Formula & Symmetry & Theory & Shear modulus [GPa] & Young's modulus [GPa] & measured \\
\hline
LaLuTeO$_6$ & #19 & r2SCAN & 53 & 142 & - \\
Fe$_2$NiGa inverse Heusler alloy & - & r2SCAN & 84 & 217 & - \\
HoSbO4 & P-1 & r2SCAN+rVV10 & 72 & 189 & - \\
YCoC & P42/mmc & r2SCAN & 67 & 173 & - \\
KSc$_4$B$_6$O$_2$ & #164 & r2SCAN & 109 & 266 & - \\
Sr3Cd2P2Se2 & R-3m & r2SCAN & 34 & 83 & - \\
Zr2Ru3OsSi2 & Pn-3m & r2SCAN & 112 & 292 & - \\
Bi2O2Se & I4/mmm & r2SCAN+D4 & 31 & 83 & Young's modulus 59.9 GPa \\
(CO$_2$)(SO$_2$F$_2$) & #101 & r2SCAN+rVV10 & 6 & 16 & - \\
ZnRhTe & P-3m1 & r2SCAN+D4 & 35 & 92 & - \\
BN & R3m & r2SCAN+rVV10 & 406 & 907 & BN (cubic, F-43m): shear modulus 405 GPa (polycrystal, 298 K); BN (α, P63/mmc): Young's modulus 33.73 GPa (ceramic, 298 K, hot-pressed, perpendicular to pressing direction) \\
α-SnO & P4/nmm & r2SCAN+rVV10 & 30 & 74 & - \\